Computed values

Crystal & Symmetry & System & Functional & Result \\
\hline
rhombohedral Ag$_4$CaBi$_2$ & R-3m & - & GGA-PBEsol & lowest optical phonon at the zone centre (negative if imaginary) 37.78 cm⁻¹ \\
tetragonal GdAgGa$_2$Al & I-4m2 & - & HSE & lowest optical phonon at the zone centre (negative if imaginary) 71.47 cm⁻¹ \\
tetragonal Ca$_3$Hg$_2$Ga & P4/mmm & on the lattice of Ca3Ag2Ga & HSE & lowest optical phonon at the zone centre (negative if imaginary) 48.32 cm⁻¹ \\
monoclinic K$_2$CaMg$_2$Te$_4$ & C2/m & - & GGA-PBEsol & lowest optical phonon at the zone centre (negative if imaginary) 46.68 cm⁻¹; mean electronic relative permittivity 5.315; long-wavelength refractive index (mean over directions) 2.305 \\
zinc-blende BeS & F-43m & -1% biaxial strain in the (110) plane & GGA-PBEsol & lowest optical phonon at the zone centre (negative if imaginary) 585.4 cm⁻¹ \\
tetragonal InGaB$_2$N$_4$ & I-42m & +0.8% biaxial strain in the (110) plane & GGA-PBEsol & lowest optical phonon at the zone centre (negative if imaginary) 201.6 cm⁻¹; mean lattice thermal conductivity at 300 K 33.10 W/(m K); mean lattice thermal conductivity at 300 K with a single isotope of each element 33.62 W/(m K) \\
rhombohedral CsK$_2$Au$_3$Bi$_2$ & R-3m & - & SevenNet-l3i5 (machine-learned potential) & lowest optical phonon at the zone centre (negative if imaginary) -27.96 cm⁻¹ \\
cubic ordered Mg$_{0.25}$Zn$_{0.75}$Te & P-43m & +3% biaxial strain in the (110) plane & GGA-PBEsol & lowest optical phonon at the zone centre (negative if imaginary) 54.28 cm⁻¹ \\
trigonal Fe$_2$CoIr$_6$ & P-31m & +1.5% biaxial strain in the (0001) plane & PET-OMat-S (machine-learned potential) & lowest optical phonon at the zone centre (negative if imaginary) 83.20 cm⁻¹ \\
hexagonal FeB & P-6m2 & - & r²SCAN & lowest optical phonon at the zone centre (negative if imaginary) 568.8 cm⁻¹ \\
tetragonal MgHfN$_2$ & I4$_1$/amd & - & r²SCAN & lowest optical phonon at the zone centre (negative if imaginary) 135.7 cm⁻¹; mean lattice thermal conductivity at 300 K 18.21 W/(m K); lattice thermal conductivity across the c axis at 300 K 19.03 W/(m K); lattice thermal conductivity along the c axis at 300 K 16.57 W/(m K); mean lattice thermal conductivity at 300 K with a single isotope of each element 18.55 W/(m K) \\
TiNbGa2As2 & P4mm & - & r²SCAN & lowest optical phonon at the zone centre (negative if imaginary) 85.80 cm⁻¹ \\
rhombohedral Zr$_2$VFe$_3$ & R-3m & at 16 GPa & GGA-PBEsol & lowest optical phonon at the zone centre (negative if imaginary) 160.9 cm⁻¹ \\
L12 PdCu$_3$ & - & at 3 GPa & GGA-PBEsol & lowest optical phonon at the zone centre (negative if imaginary) 157.3 cm⁻¹ \\
tetragonal Au$_2$NiGa & P4/mmm & - & GGA-PBEsol & lowest optical phonon at the zone centre (negative if imaginary) 58.54 cm⁻¹ \\
tetragonal NbRh$_2$Al$_3$ & P4/mmm & +1% biaxial strain in the (001) plane & PET-OMat-S (machine-learned potential) & lowest optical phonon at the zone centre (negative if imaginary) 105.1 cm⁻¹ \\
Sc2Se3 & Immm & - & r²SCAN & lowest optical phonon at the zone centre (negative if imaginary) 77.38 cm⁻¹ \\
orthorhombic MgZn$_2$Hg$_2$Te$_5$ & Imm2 & - & HSE & lowest optical phonon at the zone centre (negative if imaginary) 24.60 cm⁻¹ \\
orthorhombic Au$_3$Cu$_2$ & Immm & - & r²SCAN & lowest optical phonon at the zone centre (negative if imaginary) 62.92 cm⁻¹ \\
Zr2Ti2PbAs & I4mm & - & MACE-MPA-0 (machine-learned potential) & lowest optical phonon at the zone centre (negative if imaginary) 81.11 cm⁻¹ \\
orthorhombic ZrV$_2$CN$_2$ & Imm2 & - & PET-OMat-S (machine-learned potential) & lowest optical phonon at the zone centre (negative if imaginary) 107.2 cm⁻¹ \\
rhombohedral F & R-3m & at 1.5 GPa & HSE06+D3 & lowest optical phonon at the zone centre (negative if imaginary) 33.54 cm⁻¹ \\
1T-PtSe$_2$ & - & +2.25% shear strain between [11-20] and [0001] & r2SCAN+D3(BJ) & lowest optical phonon at the zone centre (negative if imaginary) 176.3 cm⁻¹ \\
trigonal Ti$_2$TaAlC$_2$ & P3m1 & - & MACE-MPA-0 (machine-learned potential) & lowest optical phonon at the zone centre (negative if imaginary) 51.08 cm⁻¹ \\
monoclinic In$_2$O$_3$ & C2/m & on the lattice of Y2O3 & r²SCAN & lowest optical phonon at the zone centre (negative if imaginary) -52.38 cm⁻¹ \\
Sr2CdAsSb & Cmc21 & +1% biaxial strain in the (010) plane & PET-OMat-S (machine-learned potential) & lowest optical phonon at the zone centre (negative if imaginary) 49.02 cm⁻¹ \\
trigonal Sr$_2$ZnAs$_2$ & P3m1 & - & PET-OMat-S (machine-learned potential) & lowest optical phonon at the zone centre (negative if imaginary) 51.99 cm⁻¹ \\
rhombohedral Na$_3$PSe$_3$S & R3m & - & GGA-PBEsol & lowest optical phonon at the zone centre (negative if imaginary) 63.95 cm⁻¹ \\
powellite (CaMoO$_4$) & - & - & MACE-MPA-0 (machine-learned potential) & lowest optical phonon at the zone centre (negative if imaginary) 105.1 cm⁻¹ \\
rock-salt ScSe & Fm-3m & +0.75% biaxial strain in the (110) plane & HSE & lowest optical phonon at the zone centre (negative if imaginary) 234.8 cm⁻¹ \\
monoclinic ClF & P2$_1$/c & at 1.5 GPa & LDA & lowest optical phonon at the zone centre (negative if imaginary) 62.31 cm⁻¹ \\
Zn2Ga3InO8 & R-3m & - & SevenNet-0 (machine-learned potential) & lowest optical phonon at the zone centre (negative if imaginary) 89.62 cm⁻¹ \\